MgZnSn2As4 (space group I-4), As monovacancy (VAs) by DD-RSH-CAM => (+1/0) CTL above the VBM 0.45 eV, donor ionization energy (+1/0) 0.66 eV, acceptor ionization energy (0/-1) 0.68 eV, (0/-1) CTL below the CBM 0.43 eV
zinc-blende beryllium sulphide (space group F-43m), interstitial Li atom (Li_i) by r2SCAN with HSE06 band edges => (+1/0) CTL above the VBM 3.99 eV, donor ionization energy (+1/0) 0.10 eV